Computed values

Compound	System	Theory	Remark	O 1s BE shift (initial state only) vs. mean O BE of the defect-free film [eV]	Initial-state O 1s core-level binding energy shift relative to the same atom in the defect-free structure [eV]
amorphous InGaZnO4 (cooled at 270 K/ps)	O atom (bonded to 1 In, 1 Ga and 2 Zn; 3.16 Å from the defect) at interstitial H (charge -1; as H on metal; nearest metals Zn at 1.6 Å, Zn at 2.0 Å, In at 2.7 Å, Ga at 2.8 Å and Zn at 3.1 Å)	DFT (r2SCAN)	not checked against measurements; a learned potential made the glass; usually not the lowest form at this charge; includes a lasting rearrangement of the glass; without the cell's charged background, about 0.2 eV higher per unit of positive charge; with the core hole its sign may differ	0.11	0.22